Calculated properties

- CdAlSiAs₃(0001) [No. 144]: r2SCAN (remark: may be polar) surface energy 0.73 J m-2
- PbSn₂O₆ [No. 136]: r2SCAN bulk modulus B_0 184 GPa
- Ag₂MgGeS₄(211) [No. 82]: r2SCAN surface energy 0.50 J m-2
- V₂O₅ [No. 85]: G₀W₀@r2SCAN, with spin-orbit coupling where it matters, at 300 K electron DOS effective mass (G0W0) 3.30 mₑ
- Al₂Ta₆O₁₁ [No. 164], temperature: 300: r2SCAN LTC in the direction of easiest heat flow at 300 K from the phonon Boltzmann equation at the r2SCAN level 30.00 W m-1 K-1, κ_L (avg., isotopically pure, 300 K, r2SCAN-BTE) 26.07 W m-1 K-1, four-phonon contribution to the total scattering rate of heat-carrying phonons at 300 K (BTE, r2SCAN) 1.6 %, Λ_50 at 300 K (phonon BTE, r2SCAN) 200.3 nm, κ_L along a at 300 K (BTE, r2SCAN) 30.00 W m-1 K-1, b-axis lattice thermal conductivity at 300 K from the Boltzmann transport equation with r2SCAN 30.00 W m-1 K-1
- CaV2O6 [I4mm]: G₀W₀@r2SCAN, with spin-orbit coupling where it matters, at 300 K electron DOS effective mass (G0W0) 1.93 mₑ
- TiGe [No. 62]: PBEsol formation energy from the elements -0.67 eV/atom
- In6TeO12 [R-3]: r2SCAN net magnetization 0.00 μB per atom
- SrNbO₂N [No. 46]: r2SCANh, of the electrons alone, at long wavelengths optical birefringence 0.861, refractive index n 2.707
- BiNb₃SbTe₅ [No. 42], temperature: 600, bands: hse06, carriers: holes, doping: 19: strained cells' levels (r2SCAN, without spin-orbit coupling) hole deformation potential Ξ_h 1.2 eV
- ordered Ga₀.₅Al₁.₅O₃(112̄6) [No. 148]: r2SCAN surface energy 1.77 J m-2
- LiMg₄Pd₄GeSb₃ [No. 160], pair: Ge Sb: PET-MAD, in a cluster expansion on structures that the potential relaxed and DFT didn't antisite concentration at 1000 K from a cluster expansion fitted to a machine-learned potential 75 %, ordering energy from an MLIP-based cluster expansion 1 meV per atom
- TiB2O5 [Amm2]: r2SCANh calculated E_g 4.09 eV
- CoPN2 [Fdd2]: r2SCAN shear modulus 100 GPa, tensile modulus 262 GPa
- InSn₄Sb₇ [No. 11]: r2SCAN+rVV10 shear modulus 25 GPa, tensile modulus 63 GPa
- Sr3LaCu2Al2O10 [P21], (101) surface: r2SCAN ionization potential (IP) 4.13 eV